formula  space group  method  remark  enthalpy of formation [eV/atom]
MgZnY4Sc2N2  I4/mmm  DFT-PBEsol  -  -0.86
Zr3S2Te4  P3m1  DFT (LDA)  doubtful: it includes the strain energy of another functional's geometry  -1.11
cesium sodium mercury oxide CsNaHgO2  I4mm  DFT-PBEsol  -  -0.97
magnesium zinc oxide MgZnO2  P4/mmm  RPA@r2SCAN  -  -2.35